When wurtzite ZnO with Mn on 16.7% of the cation sites (stress-free, one quasi-random Zn40Mn8O48 cell) is calculated with HSE06 on r²SCAN+rVV10 geometries (remark: this method missed its lab check; a structure has almost no gap, so the k-mesh may be too coarse), the computed band gap (counting any defect levels) is 1.35 eV. We ran r²SCAN ΔSCF on r²SCAN+rVV10 geometries on an O atom (in C8H21HfO4; bonded to C and Hf; O-C 1.41 Å, O-Hf 1.94 Å; one of 2 alike) of reacted Hf(OEt)4 (turned into C8H21HfO4 (with H from the slab, on Ru)) on Ru(0001) surface with a monolayer of hydrogen adsorbed at fcc hollow sites (surface coverage 0.63 nm⁻²) (remark: its lab check passed, but had no case like this; other products may be lower) and found that its core-level O 1s binding energy (from the Fermi level, calibrated to one measured line) is 530.67 eV. When an In atom (with a share of the trapped electrons; neighbours O at 2.11, 2.18, 2.22 and 2.47 Å; nearest metal Ga at 2.68 Å; 3.66 Å from the defect) at interstitial H (charge -1; as a hydroxyl; nearest metals Ga at 2.2 Å, Ga at 2.3 Å, Ga at 2.3 Å, Ga at 2.6 Å and Ga at 2.7 Å) in amorphous In-Ga oxide (In:Ga = 1:5) is calculated with r2SCAN (remark: not checked against measurements; a learned potential made the glass; metals trap two of the electrons, and in HSE06 such forms are almost never as stable as charge +1; includes a lasting rearrangement of the glass; without the cell's charged background, about 0.2 eV higher per unit of positive charge; with the core hole its sign may differ), the initial-state In 1s binding-energy shift (relative to its element's mean in the defect-free film) is 0.05 eV and the initial-state In 1s binding-energy shift (relative to the same atom without the defect) is 0.42 eV. We ran HSE06 on S on P's site next to a vacancy of In in zinc-blende InP (space group F-43m) (charge 0, spin 1, about Cs symmetry, nucleus: In with 4 P at 2.54 to 2.56 Å, 2.55 Å from the atom with the most spin, mean of 2 alike) (remark: the ground state is unsure; the isotropic part lacks core polarization) and found that its principal ¹¹⁵In hyperfine value (smallest in size) is -52.5 MHz, its principal ¹¹⁵In hyperfine value (middle in size) is -54.2 MHz and its principal ¹¹⁵In hyperfine value (largest in size) is -56.7 MHz. When C on O's site next to Ca on Hf's site in monoclinic HfO2 (space group P21/c) (charge 0, spin 1, on the O site with 3 Hf at a mean 2.08 Å, about C1 symmetry) is calculated with HSE06, the net spin on all the C atoms is 1.25 electrons, the net spin on all the Ca atoms is 0.04 electrons, the net spin on all the Hf atoms is 0.21 electrons and the net spin on all the O atoms is 0.50 electrons. We ran PW6B95-D3(BJ)//ωB97X-D3(BJ) on the gas-phase reaction Si(OCH3)3(CH2CH2CH3) + SiCl(OSiH3)3 → SiCl(OCH3)2(CH2CH2CH3) + Si(OCH3)(OSiH3)3 (second reactant: a molecular model of a chloride; surface modeled: silica) (remark: not checked against measurements) and found that its reaction enthalpy at 298 K is -15.0 kJ/mol. We ran PBEsol on HSE06 geometries on a pair made of a N atom occupying a C lattice site and a Cl atom occupying a C lattice site in 4H-carborundum (space group No. 186) (4H polytype, charge -1, spin 1/2, on the hexagonal site of C and the hexagonal site of C, about C1 symmetry, nucleus: Si with 4 C at 1.88 to 1.89 Å, 2.68 Å from the atom with the most spin) and found that its net spin on the atom (in its Voronoi cell) is 0.054 electrons. We ran r2SCAN on O vacancy with added N near the amorphous SiO2/amorphous InGaZnO4 interface (model 2) (2.3 angstroms inside the InGaZnO4 (amorphous) from interface 1) (remark: one site in one model; the defect moves or rebonds away from this site; an unsure charge correction; a lower structure may be missing; not checked against measurements) and found that its passivation reaction energy (negative if exothermic) exchanging atoms with N2 molecules (Fermi level at mid-gap of amorphous InGaZnO4) is 2.28 eV and its passivation reaction energy (negative if exothermic) from NH3, releasing 3/2 H2 (Fermi level at mid-gap of amorphous InGaZnO4) is 3.27 eV.